{"formula": "amorphous In-Ga-Zn oxide (In:Ga:Zn = 4:1:1)", "case": "hydroxyl's O at interstitial H (charge -1; with two electrons trapped on metals)", "xc": "HSE06 on r2SCAN geometries", "remark": "such values missed their lab check; a learned potential made the glass; some sites may ionize in a larger cell; some sites aren't minima in HSE06; some sites include a lasting rearrangement of the glass; most sites are probably less stable than at charge +1", "size of the quadrupole coupling C_Q of ¹⁷O (mean over 16 sites) [MHz]": 5.44, "size of the quadrupole coupling C_Q of ¹⁷O (lowest of 16 sites) [MHz]": 2.78, "size of the quadrupole coupling C_Q of ¹⁷O (highest of 16 sites) [MHz]": 7.40, "scatter (1σ) of the size of the quadrupole coupling C_Q of ¹⁷O (over 16 sites) [MHz]": 1.24, "size of the quadrupole coupling C_Q of ¹⁷O (mean over the 3 sites where it's bonded to 2 In) [MHz]": 5.48, "size of the quadrupole coupling C_Q of ¹⁷O (mean over the 3 sites where it's bonded to 2 In and 1 Zn) [MHz]": 4.09}
{"formula": "am-InGaZnO4", "case": "O atom (of those within 4 Å) whose 1s level changes most at an O vacancy holding one H (charge -1; with two electrons trapped on metals)", "xc": "LAK on r2SCAN geometries", "remark": "such values missed their lab check; a learned potential made the glass; some sites may ionize in a larger cell; some sites aren't minima in HSE06; some sites include a lasting rearrangement of the glass; most sites are probably less stable than at charge +1", "size of the quadrupole coupling C_Q of ¹⁷O (mean over 47 sites) [MHz]": 3.67, "size of the quadrupole coupling C_Q of ¹⁷O (lowest of 47 sites) [MHz]": 1.62, "size of the quadrupole coupling C_Q of ¹⁷O (highest of 47 sites) [MHz]": 5.92, "scatter (1σ) of the size of the quadrupole coupling C_Q of ¹⁷O (over 47 sites) [MHz]": 1.07, "size of the quadrupole coupling C_Q of ¹⁷O (mean over the 4 sites where it's bonded to 2 Ga and 1 Zn) [MHz]": 4.48, "size of the quadrupole coupling C_Q of ¹⁷O (mean over the 4 sites where it's bonded to 1 Ga and 2 Zn) [MHz]": 3.76}